Calculated properties

r²SCAN+rVV10 predicts that a lone Bi adatom at a square-microfaceted A step on Pd(111) (remark: this method missed its lab check on metal adatoms; the slab's magnetism may be an artefact) has a step-foot adsorption energy, E_ads = E(slab+atom) − E(slab) − E(atom) of -5.046 eV.
r²SCAN+rVV10 gives a lone Al adatom at a square-microfaceted A step on Hf(0001) (remark: this method missed its lab check on metal adatoms; the program warned about an electronic state; the slab's magnetism may be an artefact) a step-foot adsorption energy, E_ads = E(slab+atom) − E(slab) − E(atom) of -4.528 eV.
r²SCAN+rVV10 gives Al/Al(111), single adatom at an A-type step with alternating Al and Cu edge atoms (remark: this method missed its lab check on metal adatoms; the added element's arrangement is assumed) a step-foot adsorption energy, E_ads = E(slab+atom) − E(slab) − E(atom) of -3.628 eV.
GGA-PBEsol predicts that a single indium adatom at the B-type step edge, with its triangular microfacet, on copper (111) (remark: the same calculation in r2SCAN+rVV10 missed its lab check on metal adatoms) has a step-foot adsorption energy, E_ads = E(slab+atom) − E(slab) − E(atom) of -3.501 eV.
GGA-PBEsol predicts that a single Bi adatom at a B step (with a triangular microfacet) of Au(111) (remark: the same calculation in r2SCAN+rVV10 missed its lab check on metal adatoms) has a step-foot adsorption energy, E_ads = E(slab+atom) − E(slab) − E(atom) of -3.881 eV.